CoK<sub>2</sub>Br<sub>6</sub> (R-3m, no. 166) by r²SCAN+U+rVV10 -> mean Bader basin volume V<sub>Bader</sub> of K 21.5 Å³, mean Bader basin volume V<sub>Bader</sub> of Co 10.0 Å³, mean Bader basin volume V<sub>Bader</sub> of Br 33.6 Å³
platinum(II) bromide (PtBr<sub>2</sub>) (R-3m, no. 166) by r²SCAN+rVV10 -> mean Bader basin volume V<sub>Bader</sub> of Pt 21.0 Å³, mean Bader basin volume V<sub>Bader</sub> of Br 30.0 Å³
AgTi6S12 (C2/m) by r2SCAN -> mean Bader basin volume V<sub>Bader</sub> of Ag 17.7 Å³, mean Bader basin volume V<sub>Bader</sub> of Ti 8.8 Å³, mean Bader basin volume V<sub>Bader</sub> of S 26.2 Å³
PuCuKTeS<sub>2</sub> (P2<sub>1</sub>/m, no. 11) by r²SCAN+rVV10 -> mean Bader basin volume V<sub>Bader</sub> of K 20.9 Å³, mean Bader basin volume V<sub>Bader</sub> of Cu 14.5 Å³, mean Bader basin volume V<sub>Bader</sub> of Pu 19.5 Å³, mean Bader basin volume V<sub>Bader</sub> of Te 41.9 Å³, mean Bader basin volume V<sub>Bader</sub> of S 30.7 Å³